K₂CdSiTe₄ (I4̄2m), (110) biaxial strain, ε = +1% | DFT-HSE06 | strain perpendicular to the (110) plane -0.622 %
BeMnO2 (I-42d) | RS-DDH (remark: not the ground state) | largest single-site spin moment (m_max) 4.514 μ_B
InAlS₃ (P6₃/mmc), (101̄0) biaxial strain, ε = -1% | DFT-PBEsol (remark: doubtful) | static dielectric constant 39.4
Cu2CdIn2Se5 (Cm) | DFT-r2SCAN | average volume per atom 25.4 Å³ per atom
Mn3Cu2Mg3 (Immm) | PBEsol+DMFT | largest long-lived d-shell local moment in the paramagnetic state 3.661 μ_B | largest instantaneous d-shell magnetic moment 3.747 μ_B
V3B4 (Immm), -3% uniaxial strain along [001] | MACE-MPA-0 (machine-learned potential) | energy relative to the unstrained structure 14.76 meV atom⁻¹ | uniaxial normal stress (compression negative) -18.14 GPa
Ga₂Al₄P₅As (Cm), (001) biaxial strain, ε = +1% | GFN1-xTB (tight binding) | energy relative to the unstrained structure 1.575 meV atom⁻¹ | mean in-plane stress (negative in compression) 1.138 GPa
Cd4SnSiO8 (P2/m) | LAK | directionally averaged hole effective mass (harmonic mean) 5.859 m_e
double perovskite MgLa₂GeO₆, (0001) biaxial strain, ε = -2% | DFT-r2SCAN (remark: doubtful) | directionally averaged hole effective mass (harmonic mean) 1.699 m_e
As4SO7 (P-1) | SevenNet-0+D3(BJ) (machine-learned potential) | lowest ω_opt(Γ) (< 0 if imaginary) 33.40 cm-1
D022 titanium trialuminide (I4/mmm) | DFT (LDA) | average volume per atom 15.2 Å³ per atom
TiTa2Ge6 (C222), +1.6% uniaxial strain along [001] | DFT-PBEsol | density of states N(E) averaged over approximately EF ± 0.2 eV 0.272 states/eV per atom | uniaxial normal stress (compression negative) 5.615 GPa